Calculations on cubic NSi2Sr6 (Fm-3m) with LAK yield a density of states within about 0.2 eV of the Fermi level of 0.556 states/eV per atom.
Calculations on CoPtGe (F-43m) with optB86b-vdW yield a density of states within about 0.2 eV of the Fermi level of 0.588 states/eV per atom and a mean Fermi velocity of 4.945 10⁵ m/s.